Calculated properties

HfTaSe2Te2 in P-1 by r²SCAN → density of states within about 0.4 eV of the Fermi energy 0.441 states/eV per atom